Calculated properties

Crystal; Space group; Theory; Bulk modulus B [GPa]
Nb2AlSiGe; Imm2; DFT-PBEsol; 160
CsKZrF6; P312; DFT-r2SCAN; 16
Mo2Ru4CuAl; R-3m; DFT-PBEsol; 275
LaAu5; P6/mmm; PET-OMat-S (machine-learned potential); 105
NiCo2Ge2; P3m1; HSE03; 189
In5GaAs3PSb2; P1; MACE-MPA-0+D3(BJ) (machine-learned potential); 56
Mg4ZnCdSe6; P1; DFT-r2SCAN; 52
MgHg5Se4Te2; P31m; SevenNet-l3i5 (machine-learned potential); 38
In2AlGaN2Sb2; Pm; DFT-HSE06; 48
TiMo3; P4/mmm; PET-OMAD-S (machine-learned potential); 206
Pb2HfTiO6; Cm; DFT-r2SCAN; 120
Ta5Ru; Cmmm; PET-OMat-S (machine-learned potential); 209